First-principles data

1. Ca₅YPd₆ intermetallic (Cmmm): r²SCAN average volume per atom 22 Å^3/atom